formula	symmetry	theory	average volume per atom [Å³ per atom]
tetragonal SrAuSi₃	I4mm	DFT-PBE	19.7